Simulation summary

formula	symmetry	theory	magnetization M [μ_B/atom]
F₂₄P₈PtRu	R3m, rhombohedral	HSE06+D3	0.00